Calculated properties

CoSi2 [Fm-3m], free-standing 0.61 nm thick (111) film, 6 atomic layers, both faces Si-terminated and cut 0.77 Å above the next Co layer, 300 K, current along [10-1], by projection on atomic spheres; r2SCAN; fraction of the ballistic conductance carried by layer 1 from the top (Si): 6.5 %; fraction of the ballistic conductance carried by layer 2 from the top (Co): 38.9 %; fraction of the ballistic conductance carried by layer 3 from the top (Si): 4.6 %
Ru [#194], free-standing (11-20) slab, 0.27 nm thick,, 2 monolayers, 300 K, transport along [0001], projected onto atomic spheres; r2SCAN (remark: magnetic here, unlike the bulk, perhaps spuriously; functionals differ widely on its moments); ballistic conductance projected onto layer 1 from the top, normalized to the total: 45.0 %; ballistic conductance projected onto layer 2 from the top, normalized to the total: 55.0 %
MoP [#187], freestanding [2-1-10]-oriented nanowire, 0.83 nm in diameter,, 12-atom Mo6P6 repeat unit, axial transport at 300 K, atomic-sphere projection; r2SCAN (remark: magnetic here, unlike the bulk, perhaps spuriously; functionals differ widely on its moments); G_undercoordinated/G_total (ballistic): 91.0 %
Al3Sc [#221], free-standing (111) slab, 0.71 nm thick,, 3 layers of atoms, upper face decorated with ordered oxygen adatoms (3.5 nm⁻²), J ∥ [10-1], T = 300 K, decomposed by projected weight in spheres around the atoms; r2SCAN; proportion of the total ballistic conductance G_bal in the oxygen adlayer: 3.2 %; G_layer/G_total (ballistic, layer 1 from the top, Al/Sc): 30.3 %; G_layer/G_total (ballistic, layer 2 from the top, Al/Sc): 35.6 %; G_layer/G_total (ballistic, layer 3 from the top, Al/Sc): 30.9 %
NiAl [#221], free-standing (110) slab, 3.04 nm thick,, 15 layers of atoms, upper face decorated with ordered oxygen adatoms (8.6 nm⁻²), J ∥ [001], T = 300 K, decomposed by projected weight in spheres around the atoms; r2SCAN; proportion of the total ballistic conductance G_bal in the oxygen adlayer: 0.6 %; G_layer/G_total (ballistic, layer 1 from the top, Al/Ni): 5.2 %; G_layer/G_total (ballistic, layer 2 from the top, Al/Ni): 5.6 %; G_layer/G_total (ballistic, layer 3 from the top, Al/Ni): 6.4 %; G_layer/G_total (ballistic, layer 4 from the top, Al/Ni): 6.5 %; G_layer/G_total (ballistic, layer 5 from the top, Al/Ni): 6.3 %
MoSi2 [#139], free-standing (001) slab, 1.17 nm thick,, atomic layers: 9, termination: Si on Mo (both surfaces), as-cut outer layer spacing: 1.29 Å, adsorbate: H (ordered, top surface, 9.7 atoms/nm²), temperature: 300 K, current direction: [010], projection: atomic spheres; r2SCAN; proportion of the total ballistic conductance G_bal in the hydrogen adlayer: 0.6 %; fraction of the ballistic conductance carried by layer 1 from the top (Si): 2.9 %; fraction of the ballistic conductance carried by layer 2 from the top (Mo): 42.0 %; fraction of the ballistic conductance carried by layer 3 from the top (Si): 1.3 %; fraction of the ballistic conductance carried by layer 4 from the top (Si): 2.1 %; fraction of the ballistic conductance carried by layer 5 from the top (Mo): 17.3 %
Rh [Fm-3m], free-standing 1.14 nm thick (100) film, 6 atomic layers, with 6.9 O atoms/nm² adsorbed in an ordered layer on the top face, 300 K, current along [011], by projection on atomic spheres; r2SCAN; proportion of the total ballistic conductance G_bal in the oxygen adlayer: 1.6 %; ballistic conductance projected onto layer 1 from the top, normalized to the total: 15.9 %; ballistic conductance projected onto layer 2 from the top, normalized to the total: 18.3 %; ballistic conductance projected onto layer 3 from the top, normalized to the total: 16.2 %; ballistic conductance projected onto layer 4 from the top, normalized to the total: 13.8 %; ballistic conductance projected onto layer 5 from the top, normalized to the total: 16.8 %
RuAl [#221], free-standing (110) slab, 0.63 nm thick,, 3 layers of atoms, upper face decorated with ordered fluorine adatoms (7.9 nm⁻²), J ∥ [001], T = 300 K, decomposed by projected weight in spheres around the atoms; r2SCAN; proportion of the total ballistic conductance G_bal in the fluorine adlayer: 1.0 %; G_layer/G_total (ballistic, layer 1 from the top, Al/Ru): 30.5 %; G_layer/G_total (ballistic, layer 2 from the top, Al/Ru): 35.0 %; G_layer/G_total (ballistic, layer 3 from the top, Al/Ru): 33.5 %
Mo [Im-3m], free-standing 3 nm thick (100) film, 19 atomic layers, 300 K, current along [001], by projection on atomic spheres; r2SCAN; ballistic conductance projected onto layer 7 from the top, normalized to the total: 4.7 %; ballistic conductance projected onto layer 8 from the top, normalized to the total: 4.1 %; ballistic conductance projected onto layer 9 from the top, normalized to the total: 4.8 %; ballistic conductance projected onto layer 10 from the top, normalized to the total: 4.0 %